Formula, Space group, System, Method, Real part of the complex refractive index at 589 nm, Birefringence Δn at 589 nm
ordered Ga0.75Al1.25O3, #146, "gap: HSE06, wavelength: 589, thickness: 500", "r2SCAN with independent particles and HSE06's gap, at 589 nm", 1.80, 0.014